Relaxed structures from a DFT study of interstitial O near the interface of monoclinic HfO2(001) on amorphous SiO2

They can include metastable forms and reference structures, such as a clean host or a free molecule. Learned potentials proposed many of the starting structures, and made any amorphous part.

A periodic cell (Hf50O179Si39, charge -2), relaxed in r2SCAN:
268
Lattice="11.4649 0 0 0.1224 11.5557 0 0 0 26.6217" pbc="T T T"
O 10.49 1.839 0.11
O 0.522 4.092 0.064
O 2.865 8.659 0.116
O 7.918 8.844 0.121
O 3.444 11.331 0.098
O 1.157 6.741 0.216
O 6.133 4.182 0.301
O 2.757 2.306 0.511
O 9.626 5.303 0.537
O 0.567 9.319 0.535
O 7.439 0.253 0.628
Hf 5.661 11.416 0.717
O 5.43 7.023 0.774
Hf 3.52 6.79 0.987
Hf 9.972 9.026 1
Hf 0.765 2.24 1.245
Hf 7.736 4.5 1.253
Hf 9.106 0.797 1.421
Hf 4.713 3.206 1.408
Hf 0.116 5.592 1.608
Hf 2.392 10.11 1.581
Hf 6.798 7.997 1.703
O 1.181 0.327 1.785
O 8.29 2.693 1.795
O 3.588 4.902 1.751
O 5.83 9.738 1.893
O 10.608 7.362 2.003
O 5.453 1.447 2.358
O 10.113 10.694 2.403
O 7.726 6.173 2.466
O 0.895 3.778 2.557
O 3.273 8.36 2.584
O 10.794 1.751 2.748
O 8.594 8.677 2.729
O 6.272 4.024 2.82
O 1.667 6.282 2.825
O 3.843 10.975 2.79
O 3.529 2.864 3.239
O 10.318 5.131 3.24
O 8.128 0.571 3.292
O 1.233 9.749 3.287
O 5.871 7.594 3.511
Hf 0.193 0.015 3.684
Hf 7.122 2.305 3.705
Hf 2.595 4.628 3.729
Hf 9.474 6.983 3.734
Hf 4.813 9.363 3.782
Hf 3.947 1.064 4.059
Hf 8.643 10.31 4.125
Hf 10.842 3.361 4.182
Hf 6.296 5.694 4.196
Hf 1.757 7.941 4.165
O 1.915 0.788 4.424
O 8.833 3.063 4.483
O 4.3 5.4 4.474
O 6.629 10.048 4.454
O 11.208 7.572 4.565
O 5.844 1.329 5.027
O 1.297 3.649 5.113
O 8.204 5.942 5.113
O 10.532 10.566 5.056
O 3.631 8.267 5.177
O 11.135 1.484 5.348
O 6.578 3.79 5.376
O 2.049 6.092 5.42
O 8.931 8.4 5.375
O 4.351 10.743 5.364
O 3.568 2.047 5.915
O 1.339 8.981 5.935
O 8.256 11.289 5.934
O 10.474 4.384 5.962
O 5.936 6.584 6.059
Hf 1.565 1.728 6.337
Hf 6.251 10.964 6.329
Hf 8.452 4.06 6.363
Hf 3.903 6.361 6.41
Hf 10.827 8.62 6.374
Hf 9.882 0.423 6.741
Hf 5.295 2.755 6.737
Hf 0.752 5.059 6.823
Hf 7.682 7.351 6.816
Hf 3.073 9.671 6.798
O 8.915 2.227 7.082
O 4.34 4.535 7.144
O 6.678 9.12 7.087
O 2.11 11.456 7.078
O 11.308 6.861 7.226
O 6.172 1.051 7.637
O 1.632 3.338 7.728
O 10.861 10.271 7.667
O 8.551 5.645 7.759
O 3.976 7.953 7.778
O 0.06 1.283 7.973
O 6.981 3.63 7.979
O 2.427 5.906 8.05
O 9.333 8.181 8.03
O 4.755 10.519 7.955
O 8.813 0.097 8.511
O 4.248 2.433 8.548
O 1.984 9.307 8.536
O 11.139 4.711 8.605
O 6.64 7.036 8.675
Hf 7.882 1.882 8.908
Hf 3.289 4.204 9.011
Hf 5.654 8.815 8.973
Hf 1.014 11.115 8.977
Hf 10.219 6.515 9.1
Hf 4.654 0.61 9.335
Hf 0.12 2.89 9.432
Hf 9.393 9.838 9.39
Hf 7.077 5.21 9.45
Hf 2.481 7.558 9.486
O 2.651 0.239 9.706
O 7.38 9.534 9.699
O 9.584 2.544 9.78
O 5.059 4.883 9.872
O 0.526 7.074 9.924
O 6.557 0.868 10.206
O 2.011 3.168 10.332
O 11.267 10.036 10.252
O 8.915 5.467 10.387
O 4.438 7.724 10.398
O 7.293 3.326 10.517
O 5.13 10.237 10.533
O 0.372 0.993 10.619
O 2.803 5.609 10.664
O 9.681 7.933 10.738
O 4.269 1.593 11.106
O 2.133 8.798 11.129
O 8.96 10.953 11.062
O 11.231 3.973 11.22
O 6.681 6.083 11.532
Hf 2.233 1.175 11.581
Hf 9.145 3.607 11.626
Hf 7.066 10.464 11.616
Hf 4.686 5.895 11.666
Hf 0.118 8.256 11.736
Hf 6.133 2.215 11.81
Hf 3.875 9.452 11.933
Hf 1.52 4.585 12.055
Hf 10.581 11.495 12.17
Hf 8.408 7.012 12.349
O 7.492 8.726 12.332
O 3.01 11.109 12.371
O 4.972 3.82 12.549
O 9.757 1.947 12.591
O 1.451 6.902 12.666
O 7.051 0.676 12.775
O 2.488 2.872 12.871
O 11.137 9.741 12.861
O 7.647 2.92 13.013
O 4.038 7.671 13.004
O 9.261 4.965 13.088
O 5.454 10.43 13.119
O 10.456 7.041 13.162
O 0.729 0.642 13.251
O 3.266 5.377 13.3
Si 8.42 1.441 13.599
Si 3.952 3.028 13.571
Si 2.74 6.877 13.631
O 4.676 1.519 13.671
O 0.418 4.75 13.665
O 9.283 11.522 13.683
Si 10.527 5.557 13.923
O 1.774 9.826 14.35
Si 5.226 11.554 14.267
O 8.056 6.941 14.355
Si 1.017 11.297 14.569
O 3.828 3.499 15.074
O 2.443 7.399 15.143
O 8.232 1.84 15.244
O 4.15 10.852 15.241
O 6.252 0.288 15.35
O 11.124 10.998 15.409
O 10.343 5.333 15.529
O 9.099 9.072 15.509
Si 1.718 8.783 15.597
O 1.83 0.497 15.688
Si 8.272 7.684 15.743
O 0.171 8.521 15.957
Si 10.481 9.676 16.061
Si 6.967 1.472 16.17
O 5.987 2.773 16.425
O 6.826 7.946 16.412
Si 3.064 11.093 16.383
Si 4.595 3.596 16.472
O 4.743 5.186 16.747
O 2.462 9.621 16.797
O 9.025 6.886 16.987
Si 10.223 5.81 17.057
O 3.548 3 17.549
O 0.154 6.474 17.54
O 4.608 7.741 17.636
O 10.233 10.023 17.616
O 3.521 0.321 17.674
O 7.232 0.852 17.668
Si 6.112 8.372 17.77
Si 4.214 6.185 17.904
O 6.306 9.962 17.879
O 9.977 4.662 18.232
O 2.638 6.055 18.166
Si 3.107 1.716 18.396
O 1.518 1.713 18.672
Si 7.033 11.169 18.675
Si 1.179 6.348 18.764
Si 10.043 10.548 19.102
O 5.008 5.689 19.227
O 6.667 7.744 19.185
O 10.765 0.35 19.333
O 8.452 10.757 19.374
O 1.204 7.708 19.622
Si 10.7 4.354 19.679
O 0.656 5.14 19.712
Si 0.383 1.445 19.796
O 3.94 1.815 19.768
O 5.946 11.482 19.838
O 10.999 2.801 19.976
Si 6.155 6.472 20.039
O 10.684 9.443 20.113
O 7.396 5.494 20.327
Si 0.687 8.905 20.543
O 1.816 10.08 20.465
Si 4.806 0.825 20.694
O 9.8 4.845 20.943
O 1.16 0.968 21.164
O 5.459 6.844 21.472
O 3.793 11.536 21.536
O 5.814 1.718 21.577
Si 8.331 5.031 21.56
Si 2.188 11.221 21.569
O 5.204 4.214 21.981
O 0.586 8.436 22.096
O 7.732 3.618 22.153
Si 6.231 3.028 22.396
Si 5.023 5.722 22.557
O 8.303 6.207 22.703
O 1.708 10.614 23.021
O 3.536 5.86 23.113
Si 0.749 9.334 23.43
O 5.999 5.84 23.844
O 6.059 2.532 23.937
O 10.769 9.817 23.948
Si 7.388 6.617 24
O 10.117 0.704 24.336
O 7.097 8.178 24.265
O 11.247 2.983 24.426
O 1.688 4.718 24.366
O 8.27 10.411 24.503
O 3.527 1.45 24.597
Si 3.202 5.21 24.574
O 1.335 8.424 24.624
O 10.684 5.496 24.766
Si 9.799 10.765 24.81
Si 4.795 2.46 24.924
O 4.113 3.914 24.937
Si 0.321 4.367 25.08
Si 11.09 1.607 25.215
O 8.128 6.031 25.32
Si 7.255 9.425 25.313
O 1.121 1.044 25.655
O 3.436 6.256 25.721
O 5.925 10.216 25.723
Si 9.671 6.222 25.793
Si 2.75 1.097 25.984
O 10.122 7.734 26.005
Si 1.367 8.23 26.223
O 5.203 1.851 26.386
O 9.965 10.765 26.424

A periodic cell (Hf50O179Si39), relaxed in r2SCAN:
268
Lattice="11.4649 0 0 0.1224 11.5557 0 0 0 26.6217" pbc="T T T"
O 10.484 1.836 0.103
O 0.522 4.079 0.051
O 2.873 8.642 0.093
O 7.931 8.838 0.111
O 3.443 11.321 0.086
O 1.169 6.728 0.21
O 6.156 4.162 0.298
O 2.777 2.297 0.514
O 9.636 5.295 0.524
O 0.581 9.312 0.517
O 7.44 0.25 0.635
Hf 5.666 11.402 0.705
O 5.457 7.01 0.758
Hf 3.547 6.781 0.958
Hf 9.992 9.014 0.98
Hf 0.776 2.233 1.218
Hf 7.762 4.487 1.242
Hf 9.121 0.78 1.404
Hf 4.732 3.193 1.384
Hf 0.136 5.581 1.584
Hf 2.412 10.1 1.55
O 3.619 4.897 1.749
Hf 6.83 7.98 1.679
O 1.193 0.312 1.771
O 8.311 2.683 1.806
O 5.869 9.722 1.895
O 10.636 7.352 2.001
O 5.482 1.449 2.364
O 10.139 10.687 2.406
O 0.924 3.772 2.541
O 7.758 6.162 2.465
O 3.304 8.357 2.568
O 10.82 1.748 2.737
O 8.622 8.667 2.723
O 6.302 4.021 2.822
O 1.691 6.275 2.816
O 3.879 10.972 2.762
O 3.559 2.855 3.231
O 10.341 5.118 3.234
O 8.155 0.559 3.295
O 1.264 9.739 3.276
O 5.902 7.579 3.501
Hf 0.226 0.006 3.652
Hf 7.16 2.299 3.689
Hf 2.636 4.62 3.695
Hf 9.509 6.972 3.713
Hf 4.855 9.351 3.747
Hf 3.994 1.056 4.026
Hf 1.795 7.933 4.131
Hf 8.685 10.299 4.1
Hf 10.877 3.354 4.153
Hf 6.336 5.686 4.175
O 1.957 0.789 4.399
O 8.873 3.05 4.495
O 4.339 5.39 4.475
O 6.673 10.032 4.455
O 11.248 7.56 4.558
O 5.888 1.312 5.036
O 10.571 10.55 5.046
O 1.333 3.636 5.096
O 8.242 5.927 5.116
O 3.674 8.245 5.162
O 11.17 1.469 5.328
O 4.392 10.725 5.345
O 6.621 3.78 5.386
O 2.087 6.082 5.415
O 8.97 8.386 5.37
O 3.62 2.047 5.902
O 1.391 8.973 5.922
O 8.304 11.282 5.939
O 10.523 4.379 5.964
O 5.981 6.583 6.058
Hf 1.616 1.739 6.275
Hf 8.502 4.056 6.347
Hf 10.876 8.622 6.337
Hf 6.303 10.955 6.298
Hf 3.953 6.354 6.382
Hf 9.931 0.416 6.706
Hf 5.344 2.743 6.717
Hf 3.14 9.647 6.745
Hf 0.802 5.066 6.784
Hf 7.726 7.341 6.788
O 2.175 11.445 7.032
O 8.976 2.224 7.101
O 4.398 4.529 7.14
O 6.733 9.113 7.092
O 11.352 6.862 7.229
O 10.916 10.275 7.641
O 6.244 1.043 7.659
O 1.688 3.354 7.703
O 8.608 5.65 7.769
O 4.04 7.952 7.773
O 0.136 1.294 7.928
O 4.814 10.518 7.938
O 7.044 3.627 7.999
O 2.482 5.918 8.048
O 9.381 8.19 8.024
O 8.879 0.092 8.532
O 4.311 2.425 8.542
O 2.049 9.298 8.514
O 11.201 4.722 8.616
O 6.699 7.032 8.689
Hf 7.949 1.879 8.9
Hf 5.699 8.805 8.949
Hf 1.136 11.119 8.86
Hf 3.363 4.209 8.981
Hf 10.273 6.521 9.066
Hf 4.755 0.597 9.291
Hf 9.422 9.824 9.346
Hf 0.212 2.902 9.35
Hf 7.134 5.206 9.439
Hf 2.542 7.556 9.465
O 2.759 0.239 9.67
O 7.428 9.548 9.699
O 9.678 2.501 9.796
O 5.13 4.879 9.877
O 0.577 7.101 9.924
O 11.32 10.113 10.187
O 6.641 0.843 10.259
O 2.072 3.172 10.296
O 9.001 5.402 10.396
O 4.477 7.726 10.406
O 0.513 0.994 10.512
O 5.177 10.227 10.533
O 7.376 3.297 10.551
O 2.872 5.601 10.653
O 9.737 7.922 10.723
O 4.371 1.623 11.078
O 2.168 8.838 11.129
O 9.027 10.908 11.134
O 11.305 3.889 11.236
Hf 2.365 1.202 11.517
O 6.752 6.098 11.521
Hf 9.276 3.639 11.56
Hf 4.749 5.915 11.649
Hf 7.107 10.45 11.594
Hf 0.164 8.23 11.72
Hf 6.182 2.198 11.816
Hf 10.83 11.487 11.778
Hf 3.902 9.47 11.935
Hf 1.597 4.585 12.04
O 7.544 8.735 12.341
Hf 8.451 7.015 12.365
O 3.097 11.157 12.381
O 5.061 3.852 12.543
O 9.721 1.66 12.569
O 1.509 6.867 12.595
O 11.069 9.813 12.719
O 2.584 2.876 12.821
O 7.3 0.647 12.852
O 4.05 7.705 13.029
O 0.732 0.629 13.115
O 7.694 3.038 13.077
O 9.391 4.936 13.081
O 5.555 10.529 13.125
O 10.521 7.066 13.176
O 3.329 5.38 13.304
Si 8.406 1.662 13.527
O 4.848 1.599 13.62
Si 4.022 3.081 13.564
Si 2.76 6.875 13.621
O 0.506 4.764 13.662
Si 10.621 5.578 13.942
Si 5.17 0.078 14.284
O 8.072 6.934 14.338
O 1.675 9.795 14.261
Si 0.898 11.264 14.438
O 8.836 1.48 15.111
O 3.76 3.405 15.083
O 2.337 7.391 15.102
O 10.877 11.008 15.079
O 4.106 11.025 15.162
O 6.311 0.412 15.391
O 10.433 5.415 15.543
O 9.017 9.096 15.525
O 1.637 0.423 15.631
Si 1.661 8.799 15.558
Si 8.215 7.683 15.742
O 7.961 2.375 15.888
O 0.118 8.664 16.001
Si 10.385 9.779 16.026
Si 2.981 11.137 16.297
O 6.751 7.945 16.363
Si 6.691 1.504 16.517
Si 4.294 3.578 16.58
O 4.543 5.157 16.742
O 2.501 9.623 16.688
O 5.624 2.683 16.775
O 8.954 6.873 16.965
Si 10.201 5.857 17.079
O 10.177 10.33 17.523
O 3.427 0.383 17.565
O 3.145 3.044 17.579
O 11.516 6.621 17.633
O 4.523 7.708 17.592
Si 6.024 8.321 17.739
O 7.001 0.787 17.919
Si 4.101 6.177 17.917
O 6.16 9.914 17.889
O 9.966 4.675 18.204
O 2.531 6.06 18.15
Si 2.934 1.677 18.413
O 1.378 1.488 18.761
Si 1.117 6.4 18.816
Si 6.874 11.018 18.828
O 6.609 7.683 19.128
Si 9.939 10.539 19.098
O 4.922 5.669 19.214
O 8.335 10.573 19.392
O 10.542 0.349 19.555
O 3.902 1.745 19.693
Si 10.655 4.374 19.672
O 0.599 5.175 19.733
O 1.28 7.736 19.687
Si 0.236 1.41 19.908
O 10.652 9.341 19.933
O 10.949 2.824 19.961
Si 6.093 6.434 20.017
O 5.796 11.274 20.005
O 7.331 5.455 20.299
Si 0.639 8.931 20.532
O 1.698 10.17 20.498
Si 4.707 0.795 20.723
O 9.745 4.865 20.918
O 1.009 1.013 21.299
O 5.762 1.731 21.499
Si 8.277 5.019 21.536
O 5.422 6.835 21.451
O 3.539 0.068 21.613
Si 2.069 11.272 21.646
O 5.181 4.213 21.981
O 7.703 3.595 22.124
O 0.473 8.48 22.082
Si 6.2 3.01 22.358
Si 5.002 5.723 22.553
O 8.258 6.196 22.674
O 3.515 5.85 23.11
O 1.632 10.612 23.081
Si 0.684 9.316 23.446
O 5.972 5.856 23.843
O 6.041 2.48 23.89
Si 7.374 6.613 23.986
O 10.711 9.77 24
O 10.123 0.687 24.331
O 7.107 8.178 24.255
O 11.223 2.979 24.413
O 1.699 4.672 24.364
O 8.236 10.444 24.522
O 3.52 1.436 24.587
Si 3.206 5.181 24.564
O 1.31 8.382 24.605
O 10.699 5.498 24.753
Si 9.77 10.769 24.824
Si 4.798 2.434 24.901
O 4.134 3.897 24.934
Si 0.32 4.353 25.062
Si 11.083 1.606 25.205
O 8.132 6.025 25.299
Si 7.248 9.417 25.308
O 1.119 1.069 25.672
O 3.441 6.226 25.715
O 5.911 10.188 25.738
Si 9.674 6.211 25.774
Si 2.754 1.093 25.977
O 10.13 7.718 26.012
Si 1.372 8.211 26.203
O 5.213 1.83 26.369
O 9.952 10.774 26.441

A periodic cell (Hf50O179Si39), relaxed in r2SCAN:
268
Lattice="11.4649 0 0 0.1224 11.5557 0 0 0 26.6217" pbc="T T T"
O 10.49 1.818 0.115
O 0.52 4.067 0.065
O 2.877 8.631 0.099
O 7.932 8.809 0.107
O 3.445 11.31 0.089
O 1.165 6.723 0.212
O 6.168 4.151 0.311
O 2.778 2.286 0.516
O 9.637 5.298 0.519
O 0.586 9.303 0.52
O 7.45 0.236 0.632
Hf 5.677 11.387 0.693
O 5.451 7.001 0.765
Hf 3.541 6.771 0.97
Hf 9.992 9.006 0.981
Hf 0.78 2.225 1.23
Hf 7.771 4.48 1.254
Hf 9.123 0.773 1.411
Hf 4.735 3.183 1.392
Hf 0.132 5.575 1.59
Hf 2.409 10.091 1.555
Hf 6.823 7.973 1.683
O 1.192 0.305 1.778
O 8.315 2.675 1.818
O 3.619 4.886 1.759
O 5.862 9.716 1.896
O 10.632 7.345 2.007
O 5.479 1.439 2.372
O 10.135 10.68 2.407
O 7.753 6.157 2.472
O 0.917 3.766 2.551
O 3.296 8.349 2.575
O 10.819 1.74 2.749
O 8.616 8.662 2.727
O 6.301 4.012 2.833
O 1.686 6.267 2.821
O 3.867 10.962 2.775
O 3.551 2.847 3.235
O 10.326 5.108 3.234
O 8.147 0.551 3.295
O 1.254 9.731 3.279
O 5.893 7.572 3.505
Hf 7.152 2.288 3.698
Hf 2.629 4.612 3.704
Hf 9.5 6.967 3.718
Hf 0.344 11.554 3.662
Hf 4.846 9.346 3.753
Hf 3.984 1.048 4.033
Hf 1.782 7.927 4.136
Hf 8.677 10.294 4.105
Hf 10.867 3.348 4.164
Hf 6.326 5.681 4.183
O 1.946 0.783 4.412
O 8.863 3.034 4.515
O 4.329 5.384 4.485
O 6.663 10.024 4.465
O 11.236 7.551 4.568
O 5.876 1.31 5.045
O 1.319 3.633 5.107
O 8.231 5.924 5.125
O 10.559 10.547 5.054
O 3.659 8.244 5.166
O 11.16 1.466 5.343
O 6.611 3.779 5.397
O 2.073 6.077 5.424
O 8.959 8.384 5.377
O 4.383 10.723 5.35
O 3.607 2.046 5.909
O 1.374 8.971 5.924
O 8.291 11.296 5.935
O 10.509 4.381 5.969
O 5.967 6.589 6.062
Hf 1.603 1.737 6.291
Hf 10.862 8.618 6.347
Hf 6.291 10.959 6.303
Hf 8.49 4.055 6.36
Hf 3.938 6.356 6.388
Hf 9.917 0.415 6.717
Hf 5.329 2.746 6.726
Hf 3.12 9.652 6.748
Hf 0.785 5.062 6.796
Hf 7.713 7.342 6.797
O 2.155 11.447 7.047
O 8.985 2.236 7.139
O 6.732 9.122 7.11
O 4.383 4.533 7.151
O 11.329 6.856 7.24
O 6.229 1.047 7.668
O 1.666 3.353 7.718
O 10.898 10.276 7.651
O 8.59 5.652 7.781
O 4.021 7.958 7.773
O 0.116 1.292 7.949
O 4.798 10.521 7.935
O 7.029 3.626 8.007
O 9.365 8.195 8.033
O 2.462 5.919 8.054
O 8.841 0.081 8.528
O 4.29 2.428 8.547
O 2.018 9.297 8.507
O 11.168 4.71 8.636
O 6.677 7.031 8.692
Hf 7.931 1.875 8.915
Hf 5.685 8.808 8.95
Hf 1.105 11.114 8.882
Hf 3.343 4.211 8.987
Hf 10.244 6.519 9.079
Hf 4.735 0.597 9.295
Hf 0.181 2.895 9.377
Hf 9.402 9.83 9.362
Hf 7.108 5.206 9.452
Hf 2.508 7.563 9.463
O 2.737 0.236 9.679
O 7.416 9.525 9.744
O 9.659 2.439 9.878
O 5.102 4.884 9.888
O 0.545 7.112 9.922
O 11.278 10.12 10.212
O 6.62 0.838 10.269
O 2.049 3.171 10.307
O 8.974 5.388 10.421
O 4.444 7.734 10.399
O 0.481 0.982 10.525
O 7.351 3.293 10.546
O 5.165 10.239 10.511
O 2.841 5.607 10.658
O 9.703 7.926 10.72
O 4.351 1.631 11.08
O 2.126 8.877 11.102
O 9.002 10.969 11.145
O 11.286 3.864 11.276
Hf 2.343 1.232 11.511
O 6.713 6.122 11.516
Hf 9.243 3.622 11.603
Hf 7.101 10.459 11.614
Hf 4.707 5.934 11.657
Hf 0.111 8.284 11.7
Hf 6.161 2.203 11.813
Hf 10.778 11.553 11.848
Hf 3.866 9.503 11.891
Hf 1.582 4.601 12.055
Hf 8.404 7.006 12.388
O 7.595 8.769 12.406
O 3.07 11.184 12.396
O 5.021 3.843 12.542
O 1.452 6.931 12.571
O 11.073 9.874 12.731
O 9.668 1.664 12.828
O 7.239 0.684 12.902
O 2.566 2.909 12.854
O 4.012 7.772 13.007
O 0.767 0.808 13.075
O 7.641 3.086 13.051
O 9.401 4.934 13.091
O 5.515 10.5 13.071
O 10.456 7.107 13.198
O 3.286 5.469 13.304
Si 4.016 3.057 13.579
Si 2.703 6.968 13.596
O 4.756 1.542 13.655
Si 8.276 1.723 13.681
O 0.514 4.828 13.675
Si 10.613 5.613 13.94
O 7.918 6.774 14.332
O 1.58 10.051 14.293
Si 5.212 11.549 14.265
Si 0.957 0.05 14.47
O 2.252 7.592 15.032
O 10.036 10.966 14.969
O 3.884 3.524 15.074
O 4.111 10.787 15.163
O 8.199 1.777 15.305
O 6.195 0.278 15.393
O 11.075 0.171 15.451
O 10.428 5.426 15.536
Si 1.521 8.971 15.505
O 1.976 0.708 15.551
O 8.787 8.881 15.606
Si 8.028 7.453 15.772
O 11.426 8.742 15.822
Si 10.106 9.667 16.011
Si 6.899 1.431 16.26
Si 3.051 11.161 16.31
O 6.577 7.724 16.404
O 5.978 2.768 16.477
Si 4.581 3.614 16.515
O 2.283 9.772 16.713
O 4.715 5.2 16.794
O 8.793 6.651 16.986
Si 10.154 5.793 17.079
O 3.511 2.997 17.548
O 10.093 10.185 17.519
O 3.558 0.337 17.594
O 11.413 6.656 17.64
O 7.196 0.786 17.716
O 4.44 7.763 17.701
Si 5.986 8.299 17.78
O 6.338 9.87 17.83
Si 4.078 6.186 17.924
O 2.485 6.022 18.014
O 10.009 4.564 18.163
Si 3.102 1.691 18.387
O 1.515 1.619 18.66
Si 1.096 6.384 18.747
Si 7.002 11.069 18.704
Si 10.009 10.542 19.078
O 6.564 7.669 19.174
O 4.814 5.694 19.282
O 10.734 0.327 19.366
O 8.421 10.692 19.414
Si 10.685 4.317 19.646
O 1.296 7.699 19.641
O 3.953 1.76 19.741
O 0.608 5.155 19.677
Si 0.379 1.409 19.805
O 5.882 11.36 19.832
O 11.027 2.783 19.965
Si 6.047 6.407 20.045
O 10.706 9.367 19.955
O 7.286 5.406 20.278
Si 0.695 8.899 20.511
O 1.797 10.097 20.458
Si 4.796 0.769 20.691
O 9.73 4.821 20.855
O 1.153 0.965 21.18
O 5.837 1.666 21.527
Si 8.27 4.989 21.497
O 5.434 6.798 21.502
Si 2.174 11.214 21.584
O 3.778 11.524 21.557
O 5.19 4.157 21.995
O 7.722 3.572 22.121
O 0.534 8.455 22.065
Si 6.23 2.97 22.373
Si 5.015 5.665 22.58
O 8.257 6.176 22.63
O 1.695 10.595 23.027
O 3.528 5.802 23.132
Si 0.734 9.313 23.42
O 6.064 2.455 23.91
O 6.001 5.795 23.858
Si 7.389 6.584 23.96
O 10.762 9.787 23.965
O 7.101 8.146 24.242
O 10.117 0.679 24.337
O 11.206 2.972 24.428
O 1.719 4.613 24.383
O 8.266 10.391 24.505
O 3.534 1.421 24.594
Si 3.216 5.146 24.588
O 1.335 8.389 24.602
O 10.736 5.504 24.758
Si 9.793 10.745 24.811
Si 4.816 2.413 24.914
O 4.159 3.877 24.967
Si 0.327 4.336 25.074
Si 11.08 1.593 25.213
O 8.167 6.01 25.263
Si 7.26 9.384 25.295
O 1.122 1.057 25.665
O 3.434 6.204 25.729
O 5.932 10.174 25.727
Si 9.694 6.211 25.766
Si 2.755 1.082 25.979
O 10.143 7.721 26.004
Si 1.376 8.206 26.202
O 5.225 1.812 26.383
O 9.963 10.75 26.43
